| formula | space group | measured | method | remark | bulk modulus [GPa] |
|---|---|---|---|---|---|
| TaGa2Al | I-4m2, No. 119 | - | SevenNet-l3i5 (machine-learned potential) | - | 127 |
| Na2AgF3 | Immm | - | GGA-PBEsol | - | 55 |
| CdHf3N4 | Pm-3m | - | PET-MAD-S 1.6 (machine-learned potential) | - | 237 |
| Mg2Cd2Zn2Se3S3 | P1, No. 1 | - | HSE06 hybrid DFT | - | 58 |
| MgCuInTeS2 | Cm, No. 8 | - | MACE-MPA-0 (machine-learned potential) | - | 53 |
| Bi2S2Te | C2/m, No. 12 | - | PET-OMat-S+D3(BJ) (machine-learned potential) | - | 38 |
| YInSi2O7 | C2, No. 5 | - | GGA-PBEsol | - | 147 |
| HgCdSeTe | I212121 | - | PET-OMAD-S (machine-learned potential) | - | 45 |
| Cs2Ge2O3 | R-3m, No. 166 | - | GGA-PBEsol | - | 29 |
| Fe2AlGa3O8 | R-3m, No. 166 | - | MACE-MPA-0 (machine-learned potential) | not the ground state | 168 |
| LiBiTe2 | R-3m | - | GGA-PBEsol | - | 35 |
| ZnHgSeTe | P3m1, No. 156 | - | PET-OMAD-S (machine-learned potential) | - | 48 |
| niobium digermanide | I4/mmm, No. 139 | - | HSE06 hybrid DFT | - | 159 |
| calcia | P63/mmc, No. 194 | CaO (halite, Fm-3m): bulk modulus 111 GPa (static compression) | PET-OMAD-S (machine-learned potential) | - | 110 |
| BaMg2SbBi | P3m1 | - | GGA-PBEsol | - | 37 |
| Y6Al2O | Fm-3m | - | GGA-PBEsol | - | 68 |
| Mo2Rh3Ag3 | Amm2 | - | MACE-MPA-0 (machine-learned potential) | - | 136 |
| Mg3PCl3 | Pm-3m, No. 221 | - | GGA-PBEsol | - | 57 |
| CaMgAgY | F-43m, No. 216 | - | GGA-PBEsol | - | 45 |
| MoPt2Ag | P4/mmm, No. 123 | - | SevenNet-l3i5 (machine-learned potential) | - | 179 |
| Ti2CAs | R3m | - | GGA-PBEsol | - | 177 |
| LuZr2NbO8 | I-4, No. 82 | - | GGA-PBEsol | - | 173 |
| La2Pd2PSbO2 | P4mm, No. 99 | - | SevenNet-0 (machine-learned potential) | doubtful: it relaxed to a cell whose proportions differ from the given one's by over 8% | 85 |
| MgMn3STe3 | C2, No. 5 | - | r2SCAN meta-GGA | - | 42 |
| magnesium indium sulfide | I-42m, No. 121 | - | GGA-PBEsol | - | 32 |
| Li2GeSiS4 | Fmm2, No. 42 | - | PET-OMat-S (machine-learned potential) | - | 35 |
| TiIrP | F-43m, No. 216 | - | PET-OMAD-S (machine-learned potential) | - | 185 |
| InBiTe2 | C2/m, No. 12 | - | r2SCAN meta-GGA | - | 29 |
| Zr4PdAu | I422, No. 97 | - | DFT-LDA | - | 150 |
| Cs2Na2Mg4SbAs3 | I4mm, No. 107 | - | PET-MAD-S 1.6 (machine-learned potential) | - | 22 |
| Mg2InRu3Ir3Sn3 | Imm2, No. 44 | - | SevenNet-l3i5 (machine-learned potential) | - | 142 |
| Be2Zn5S4Se3 | R3m | - | GGA-PBEsol | - | 76 |